We ran r2SCAN+rVV10 on the reaction Sr-O + NH3 → Sr-NH2 + H-O of one molecule with one Sr-O bond in SrTiO3 in the amorphous state (at one 2.5 Å bond picked as typical, with the attacked Sr bonded to 8 O, and the leaving O to 1 Ti and 3 Sr at angles of 94°, 106° and 114° to the bond, with the molecule beside it, before it reacts) (remark: a learned potential made the glass; other bonds change too) and found that its distance from the attacked Sr to the leaving O is 2.59 Å, its distance from the attacked Sr to the molecule's N is 2.91 Å, its distance from the molecule's N to the transferred H is 1.03 Å and its distance from the leaving O to the transferred H is 1.94 Å.